| Compound | Symmetry | System | Method | Result |
|---|---|---|---|---|
| tetragonal Li₂CrF₆ | P4₂/mnm | Sb_Cr, sublattice concentration 1/4 | PBEsol | cell length a 4.610 Å; length of lattice vector c 8.971 Å; avg. dopant–NN distance (6 neighbors) 1.908 Å; ΔV_atom/V_atom 2.906 % |
| cubic Ti₄Cu₂O | F-43m | Zn_Cu (6-fold site), sublattice concentration 1/8 | PBEsol | cell length a 11.34 Å; avg. dopant–NN distance (6 neighbors) 2.487 Å; ΔV_atom/V_atom 0.447 % |
| trigonal Cd₅HgS₅Se | P3m1 | - | PBEsol | cell length a 4.165 Å; length of lattice vector c 20.36 Å |
| cubic Ta₂MoCo | Fm-3m | - | PBEsol | cell length a 6.240 Å; theoretical density 14.13 g/cm3; mean nearest-neighbour (NN) spacing 2.702 Å; smallest interatomic separation 2.702 Å |